{"formula": "hydroxylated α-cristobalite SiO2(101) with 4.9 single silanols per nm²", "case": "reaction O-SiH3* + O3 → O-SiH2(OOOH)* (oxidant's insertion; following O-H* + SiH3(NiPr2) → O-SiH3* + HNiPr2; the grafted Si is bonded to one O of the surface), A = 1.63 nm² per surface cell", "xc": "r²SCAN+rVV10", "remark": "not checked against measurements", "energy of adsorption before reaction, with negative values for bound states [eV]": -0.31, "ΔE_rxn from the separated reactants to the product [eV]": -3.98}
{"formula": "Si(110) surface covered with adsorbed chlorine", "case": "reaction Ge2H6(g) + Cl* → GeH3* + GeH3Cl(g) (exchange with a surface group; the two bonds swap partners) at a surface Si atom, A = 1.25 nm² per surface cell", "xc": "RPBE//r²SCAN+rVV10", "remark": "not checked against measurements; includes the strain of a crowded layer", "energy of adsorption before reaction, with negative values for bound states [eV]": 0.20, "reaction energy with both reactants and products at infinite separation [eV]": 0.38}